Calculated properties

Crystal & Symmetry & Method & Result \\
\hline
C12H22CdCl2N4S2 & P-1 & r2SCAN+rVV10 & average partial charge on nitrogen by Bader partitioning -1.26 e; average partial charge on hydrogen by Bader partitioning 0.12 e; average partial charge on cadmium by Bader partitioning 1.23 e; average partial charge on carbon by Bader partitioning 0.20 e; average partial charge on sulfur by Bader partitioning 0.16 e; average partial charge on chlorine by Bader partitioning -0.71 e \\
La-Ni-Rh-Sn compound LaNiRh$_4$Sn$_2$ & No. 166 & DFT (r2SCAN) & average partial charge on lanthanum by Bader partitioning 1.47 e; average partial charge on nickel by Bader partitioning 0.25 e; average partial charge on rhodium by Bader partitioning -0.71 e; average partial charge on tin by Bader partitioning 0.55 e \\
Sc-Pd-Pt compound Sc$_5$Pd$_2$Pt & No. 140 & DFT (r2SCAN) & average partial charge on scandium by Bader partitioning 1.44 e; average partial charge on palladium by Bader partitioning -1.99 e; average partial charge on platinum by Bader partitioning -3.22 e \\
Bi2IrSc4 & #140 & DFT (r2SCAN) & average partial charge on scandium by Bader partitioning 1.49 e; average partial charge on iridium by Bader partitioning -2.62 e; average partial charge on bismuth by Bader partitioning -1.67 e \\
TaVO5 & P21/c & DFT (r2SCAN) & average partial charge on tantalum by Bader partitioning 3.11 e; average partial charge on vanadium by Bader partitioning 2.33 e; average partial charge on oxygen by Bader partitioning -1.09 e \\
Ca-Mg-Pt compound Ca$_2$MgPt$_2$ & No. 71 & DFT (r2SCAN) & average partial charge on calcium by Bader partitioning 1.36 e; average partial charge on magnesium by Bader partitioning 1.38 e; average partial charge on platinum by Bader partitioning -2.05 e \\
Mg$_3$MnSe$_4$ (magnesium manganese selenide) & No. 215 & r2SCAN+rVV10 & average partial charge on magnesium by Bader partitioning 1.65 e; average partial charge on manganese by Bader partitioning 1.14 e; average partial charge on selenium by Bader partitioning -1.52 e \\
ZrSnSe$_3$ (zirconium tin selenide) & No. 12 & r2SCAN+rVV10 & average partial charge on zirconium by Bader partitioning 2.03 e; average partial charge on tin by Bader partitioning 0.95 e; average partial charge on selenium by Bader partitioning -0.99 e \\
Y$_3$SbO$_3$ & No. 12 & DFT (r2SCAN) & average partial charge on yttrium by Bader partitioning 2.08 e; average partial charge on antimony by Bader partitioning -1.79 e; average partial charge on oxygen by Bader partitioning -1.48 e \\
Hf$_2$Fe$_2$CoIrAl$_2$ & No. 115 & DFT (r2SCAN) & average partial charge on hafnium by Bader partitioning 1.54 e; average partial charge on iron by Bader partitioning -0.97 e; average partial charge on cobalt by Bader partitioning -1.63 e; average partial charge on iridium by Bader partitioning -2.88 e; average partial charge on aluminum by Bader partitioning 1.69 e \\
In$_3$Sn$_4$Te$_8$ (indium tin telluride) & No. 12 & r2SCAN+rVV10 & average partial charge on indium by Bader partitioning 0.72 e; average partial charge on tin by Bader partitioning 0.70 e; average partial charge on tellurium by Bader partitioning -0.62 e \\
Cu$_2$V$_3$Sb(PO$_4$)$_6$ & No. 1 & r2SCAN+U & average partial charge on copper by Bader partitioning 1.15 e; average partial charge on vanadium by Bader partitioning 2.14 e; average partial charge on antimony by Bader partitioning 3.32 e; average partial charge on phosphorus by Bader partitioning 3.90 e; average partial charge on oxygen by Bader partitioning -1.48 e \\
BiWO$_4$F & No. 12 & DFT (r2SCAN) & average partial charge on bismuth by Bader partitioning 2.21 e; average partial charge on tungsten by Bader partitioning 2.97 e; average partial charge on oxygen by Bader partitioning -1.11 e; average partial charge on fluorine by Bader partitioning -0.76 e \\
KPaS$_2$ (potassium protactinium sulfide) & No. 166 & r2SCAN+rVV10 & average partial charge on potassium by Bader partitioning 0.79 e; average partial charge on protactinium by Bader partitioning 1.96 e; average partial charge on sulfur by Bader partitioning -1.37 e \\
Mo5Mn5Si6 & Amm2 & DFT (r2SCAN) & average partial charge on molybdenum by Bader partitioning 0.31 e; average partial charge on manganese by Bader partitioning 0.37 e; average partial charge on silicon by Bader partitioning -0.56 e \\
Mo3N2Cl11 & Pca21 & r2SCAN+U+rVV10 & average partial charge on molybdenum by Bader partitioning 2.22 e; average partial charge on nitrogen by Bader partitioning -0.86 e; average partial charge on chlorine by Bader partitioning -0.45 e \\